an unsaturated bond on a Ga atom bonded to three N atoms, close to the interface of SiO₂ on the polar faces of Al₀.₂₅Ga₀.₇₅N (0.6 Å into the Al0.25Ga0.75N from interface 1, the metal face, (0001), of Al0.25Ga0.75N against SiO2, total charge 0, reaction: Ga-H + H′2 → Ga-H′ + HH′) was studied in r2SCAN+rVV10 (remark: one path at one site in one model; not checked against measurements), where its IS energy vs. isolated neutral passivated site + H₂(g) equals -0.08 eV and its EFS relative to isolated neutral passivated site + H₂(g) equals -0.08 eV. the •As(Ga2As) dangling bond near the Al₂O₃/GaAs(001) interface with As termination (1.6 Å into the GaAs from interface 2, the lower As-terminated (001) face of GaAs against Al2O3, total charge 0, reaction: As-H + H′2 → As-H′ + HH′) was studied in r2SCAN meta-GGA (remark: one path at one site in one model; an end point may not be fully relaxed; not checked against measurements), where its IS energy vs. isolated neutral passivated site + H₂(g) equals 0.24 eV.